We ran B3LYP-D4/C-PCM with no outer waters on the [Cr(NH$_3$)(H$_2$O)$_5$]²⁺ complex in water (octahedral, S = 2) and found that its Cr-NH3 coordination bond length is 2.117 Å, its r$_{min}$(Cr–O$_{water}$) is 2.103 Å and its length of the longest chromium–water bond is 2.434 Å.